DFT results

Crystal & Symmetry & Case & Functional & Remark & Result \\
\hline
clean Cu(111) & - & Ti atom (bonded to 4 O, and to Cu of the surface) of intact adsorbed Ti(OMe)4, surface coverage 1.14 nm⁻² & PBEsol ΔSCF on r2SCAN+rVV10 geometries & not checked against measurements; less sure for a transition metal in a compound & core-level Ti 2p3/2 binding-energy shift (relative to Ti bonded to 4 O in gaseous Ti(OMe)4, after adding the adsorbate-free surface's work function) -1.34 eV \\
180° domain wall on (010) in polar orthorhombic (Pca21) HfO$_{2}$ & - & unflipped tetragonal pattern, in-register polar layers, under 0% (a) and -1.5% (b) strain orthogonal to the polar axis & LDA on r2SCAN+rVV10 geometries & not checked against measurements; may be far too low, as this method favours a form midway through the step & domain-wall migration barrier for a one-step shift of the whole wall, with O staying in its cation tetrahedron 61.1 mJ/m² \\
one Sc atom on free-standing monolayer 1T-PtS2 with two S vacancies, one in each face and as close as they can be & - & - & HSE06+rVV10 on r2SCAN+rVV10 geometries & the same calculation in r2SCAN+rVV10 missed its lab check; the empty opening is metastable; a lower state that displaces an atom of the sheet isn't counted & binding energy at the most stable site, relative to the free atom (positive = bound) 6.62 eV; ΔE$_{min}$ (ref. adatom on pristine sheet) -2.20 eV \\
corundum (aluminum oxide) & - & complex formed by substitutional Y on the Al site and a missing O atom, charge 0, atom: Y with 9 O at 2.08 to 3.04 Å, part of the defect & HSE06 ΔSCF on r2SCAN geometries & such values missed their lab check, which had only other elements & Y 3d core-level binding energy shift relative to substitutional Y on the Al site in charge state 0 -0.22 eV \\
subsurface chlorine occupying an interstitial position in Ru(10$\bar{1}$1) & - & Cl areal density 1.5 nm⁻², energetically preferred site between 2.15 and 4.3 Å deep & rev-vdW-DF2 & metastable, as a structure with a displaced host atom lies over 1 eV lower & wavenumber ν̃ of the lowest of three localised chlorine vibrations in a static lattice 347 cm^-1; frequency ν of the second stiffest of the three localized Cl modes with the host held fixed 419 cm^-1; frequency ν of the stiffest of the three localized Cl modes with the host held fixed 441 cm^-1 \\
α-quartz SiO2 & P3221 & Sn on Si's site next to interstitial Cu, charge 0, spin 1/2, about C1 symmetry, nucleus: Cu with 3 O at 1.97 to 2.05 Å, part of the defect, 3.0 Å from the atom with the most spin & PBEsol on HSE06 geometries & not checked against measurements; this charge is never the stable one & copper-63 quadrupolar coupling constant -49.8 MHz \\
reaction Ni(CH2CHCH2)(Cp)* → Ni(cyclo[CCHCHCHCH])(CH2CHCH2)* + H* on Ni/Si-terminated NiSi(010) (axes b < a < c) & - & - & harmonic transition-state theory on optB88-vdW//rev-vdW-DF2 & the same calculation in rev-vdW-DF2 missed its lab check on barriers; an adsorbate's ring lies on the surface, and has nearly left its metal; the barrier may be far too high, as the path may not begin at the reactant's lowest pose & log10 of the reverse rate coefficient in s⁻¹ per surface site at 300 °C, for unit coverages of the reacting species -2.8 \\
Mn_5 on unpassivated Si(100) p(2×2) (buckled-dimer reconstruction) & - & lowest in energy among the flat-lying isomers & r2SCAN+rVV10 & an atom lies within the surface; the flat form isn't level & shortest Mn-Mn distance in the cluster 2.73 Å; shortest adsorbate–Si(surface) distance 2.42 Å; total Bader charge of the cluster 2.71 e; net Hirshfeld spin moment of the cluster 4.2 μB; energy to detach the cluster from the support with its shape held frozen (positive if bound) 13.11 eV \\
H-covered GaN(000$\bar{1}$) surface & - & reaction Zn(C2H5)2(g) + H* → ZnC2H5* + C2H6(g) (exchange with a surface group; the molecule's C atom bonds to the surface group's H atom, and the rest of the molecule stays on the surface) at a surface N atom, H coverage of 3/4 monolayer, surface supercell of 1.05 nm² & rev-vdW-DF2//r2SCAN+rVV10 & not checked against measurements & ΔE$_{ads}$ before reaction (negative if bound) -0.96 eV; energy of reaction between isolated reactants and isolated products -0.73 eV; energy change from separated reactants to products still adsorbed on the surface -0.97 eV; desorption energy of the gas-phase product 0.25 eV \\
vacuum-separated Hf$_{0.5}$Zr$_{0.5}$O$_{2}$ (110) slab containing 8 cation planes and constructed from the non-centrosymmetric orthorhombic structure (space group Pca2_1) & - & polar c axis, alternating Hf and Zr planes, 1 O adsorbed as peroxide on each surface per 37 Å² cell & r2SCAN+rVV10 & not checked against measurements & surface stress σ$_{s}$ parallel to the 5.06 Å side of the cell (+ tensile, − compressive) -2.37 N/m; diagonal component of the surface stress tensor perpendicular to the 5.06 Å lattice vector (tension taken as positive) 2.81 N/m; magnitude of the surface stress f$_{xy}$ (x along the 5.06 Å cell edge) 0.01 N/m \\
hexagonal palladium silicide & P$\bar{6}$2m, no. 189 & $\mathrm{He_{i}}$ migration, direction of maximum diffusivity, which lies in the (001) plane & r2SCAN + harmonic transition-state theory & not checked against measurements & log₁₀[D(100 °C)/(m² s⁻¹)] -29.9; log₁₀[D(400 °C)/(m² s⁻¹)] -19.3; log₁₀[D(800 °C)/(m² s⁻¹)] -14.5; diffusion activation energy Q (from the slope of the Arrhenius plot at 400 °C) 1.75 eV; log10 of the diffusion pre-exponential factor D$_{0}$ (m²/s) at 400 °C -6.3 \\
Rh(C2H4)2(acac) adsorbed on Rh(111) precovered with 10.2 H per nm² & - & 1.57 nm² cell, acac: acetylacetonate & rev-vdW-DF2 & this method missed its lab check on clean surfaces & E$_{ads}$ (negative if bound) -2.12 eV \\
Lu-doped polar orthorhombic HfO$_{2}$ (Pca2₁) with Lu on 6.25% of cation sites and charge-compensating vacancies on 1.56% of O sites & - & (111) film with ε$_{xx}$ = ε$_{yy}$ = 0% in the film plane, one Hf$_{30}$Lu$_{2}$O$_{63}$ SQS supercell, homogeneous reversal, former spacer layers carrying the polarization afterwards and former polar layers acting as spacers & DFT (r2SCAN) & the same calculation in r2SCAN+rVV10 missed its lab check; real films switch at far lower fields & homogeneous-switching coercive field from the path's steepest slope, forward 14.9 MV/cm; backward intrinsic coercive field (maximum-slope estimate from the switching path) 13.1 MV/cm \\
an O vacancy in amorphous In-Mg-Zn oxide (In:Mg:Zn = 3:1:2) & - & - & DD-PBE0 & a learned potential made the glass; leaves out levels buried in the valence band; some of its traps are shallow in r2SCAN, and may ionise in a larger cell & inter-site standard deviation of the occupied defect-state Kohn-Sham eigenvalue, charge 0 0.37 eV \\
zinc blende SiGe & - & complex formed by substitutional Sn on the Ge site and the H interstitial, an ordered alloy, charge 0, spin 1/2, about C3v symmetry, nucleus: Si with 3 Ge at 2.39 to 2.40 Å and 1 Sn at 2.55 Å, 2.55 Å from the atom with the most spin, mean of 3 alike & hybrid DFT (HSE06) & this charge is never the stable one; sensitive to the k-mesh; rough, as it's sensitive to the k-mesh; the isotropic part lacks core polarization & ²⁹Si isotropic hyperfine coupling constant -4.83 MHz; ²⁹Si anisotropic hyperfine parameter b (with A∥ = a + 2b) -3.56 MHz \\
h-boron nitride & - & complex formed by substitutional O on the N site and substitutional Si on the B site, at the measured lattice, charge -1, spin 1/2, about C1 symmetry, nucleus: B with 3 N at 1.43 to 1.47 Å, 2.87 Å from the atom with the most spin & hybrid DFT (HSE06) & this charge is never the stable one; in a test radical the isotropic part was over 25% off the all-electron value & boron-11 hyperfine tensor eigenvalue closest to zero 6.43 MHz; boron-11 HFC principal value (second largest in magnitude) 6.86 MHz; principal ¹¹B hyperfine coupling constant with the largest absolute value 8.96 MHz; core-polarization contribution to the ¹¹B isotropic hyperfine coupling constant -0.20 MHz \\